First-principles data

With r2SCAN+rVV10, we obtain for anti-Ruddlesden–Popper Ca4As2O (I4/mmm) an enthalpy of formation of -1.98 eV/atom.
Calculations on Li2SnTe2 (P-3m1, #164) with r2SCAN+rVV10 (remark: without LO-TO splitting) yield a top zone-centre optical mode of 347 cm-1.
Calculations on AuPH2 (P4222, #93) with r2SCAN+rVV10 yield a calculated smallest direct band-gap energy E_g,dir of 0.97 eV.
With DFT-r2SCAN, we obtain for KBa4Zn2Al3Sb (P-6m2) a r2SCAN resistivity of a square wire of width 8 nm at room temperature of 50.3 micro-ohm cm.
With r2SCAN+rVV10, we obtain for Zr2N2ICl (R-3m) an enthalpy of formation of -1.91 eV/atom.
Calculations on TlCuSe2 (P-4m2) with r2SCAN+rVV10 yield a crystal density of 6.99 g/cc, an energy relative to the most stable decomposition products of 16 meV per atom, an E_coh of 3.25 eV/atom and a N(E_F) of 0.08 per eV per atom. When TlCuSe2 (chalcopyrite, I-42d) is measured, the density is 7.08 g/cm³.
Calculations on KCd2AlO4 (I-42m, #121) with DFT-r2SCAN yield a magnetic moment of 0.00 μB per atom.
With DFT-HSE06, we obtain for TaOI3 (C2/m) a calculated E_g of 1.77 eV.
Calculations on thorium nitride bromide (P4/nmm, #129) with DFT-HSE06 yield a calculated smallest direct band-gap energy E_g,dir of 3.74 eV and a calculated band gap with SOC of 3.58 eV.
With DFT-PBEsol, we obtain for trisodium borate (P21/c, #14) a magnetic moment of 0.00 μB per atom.
Calculations on RbK2F7 (C2/m, #12) with r2SCAN+rVV10 yield an atomic volume of 15.7 Å³/atom.
With r2SCAN+rVV10, we obtain for PbMgSi2Se6 (Fdd2, #43) an enthalpy of formation of -0.67 eV/atom.